DFT results

PtPdGe2 (100) (Pmn21), 5.5 Å film
functional: MACE-MPA-0 (machine-learned potential)
surface energy: 1.1 J/m²

ThCr2Si2-type SrCo2P2 (I4/mmm), (101) surface, 10.6 Å film
functional: PET-OMat-S (machine-learned potential)
surface energy: 1.1 J/m²

C54-TiSi2 (010), 4.1 Å film
functional: PBEsol
surface energy: 2.2 J/m²

Ta2NbC3 (10-11) (P-62m), 10.0 Å film
functional: r²SCAN
remark: doubtful: it includes the strain energy of another functional's geometry
surface energy: 2.2 J/m²

ordered Zr0.8Ti0.2C (100) (C2/m), 9.5 Å film
functional: PBE
surface energy: 3.6 J/m²

Mg2Cd2HgTeSe4 (C2), (100) surface, 19.4 Å film
functional: PET-OMAD-S (machine-learned potential)
remark: doubtful: the cells may differ in a second way, such as a distortion that only some of them made, so their differences needn't come from the stated change
surface energy: 0.6 J/m²

SrCdF4 (11-20) (R-3m), 4.0 Å film
functional: PBEsol
surface energy: 0.4 J/m²

Cd2Sn3O8 (110) (C2/m), 10.9 Å film
functional: SCAN
remark: doubtful: it includes the strain energy of another functional's geometry
surface energy: 1.2 J/m²

ordered Hf0.5Zr0.5N (100) (Pmmn), 6.3 Å film
functional: PET-OMAD-S (machine-learned potential)
surface energy: 2.5 J/m²

InF3 (11-20) (R-3c), 8.1 Å film
functional: PBEsol
surface energy: 0.7 J/m²

zircon-type CaCrO4 (110), 7.8 Å film
functional: MS2
remark: doubtful: it includes the strain energy of another functional's geometry
surface energy: 0.5 J/m²

HfZrTiN3 (010) (Imm2), 9.0 Å film
functional: MACE-MPA-0 (machine-learned potential)
surface energy: 1.3 J/m²